DFT results

Within r2SCAN, an O atom (bonded to 2 In and 1 Ga; 2.07 Å from the defect) at interstitial H (charge +1; as a hydroxyl; nearest metals In at 2.7 Å, Zn at 2.8 Å, In at 2.8 Å, In at 3.1 Å and In at 3.1 Å) in amorphous InGaZnO4 (cooled at 270 K/ps) (remark: not checked against measurements; a learned potential made the glass; includes a lasting rearrangement of the glass; without the cell's charged background, about 0.2 eV higher per unit of positive charge; with the core hole its sign may differ) is found to have an initial-state contribution to the O 1s binding energy shift from the average over O atoms in the defect-free film of 0.50 eV and an O 1s binding energy shift in the initial-state approximation, relative to the same atom without the defect of 0.27 eV.